freestanding (110)-oriented tetragonal Hf$_{0.5}$Zr$_{0.5}$O$_{2}$ (P42/nmc) thin film with a thickness of 4 cation layers, 3.6 x 3.6 x 5.2 Å reference cell for hkl, interleaved Hf and Zr planes, top and bottom surfaces each with 2 H$_{2}$O adsorbed per 26 Å² cell / one-shot HSE06 on r²SCAN+rVV10 orbitals and geometries (remark: the same calculation in r2SCAN+rVV10 missed its lab check; the bare film was held to its symmetry) / binding energy per adsorbed H$_{2}$O relative to the pristine film (negative for favorable binding) -1.760 eV